Cs2SbBr5 [I4mm] by diffusion Monte Carlo on cohesion (with LDA's fixed nodes, against r2SCAN+rVV10) -> DMC correction to the cohesive energy -0.08 eV atom⁻¹
PtBi2O2 [I4/mmm] by r2SCAN+rVV10 -> D_calc 12.53 g/cm^3, cohesive energy 4.04 eV atom⁻¹, total density of states (TDOS) at E_F 0.022 per eV per atom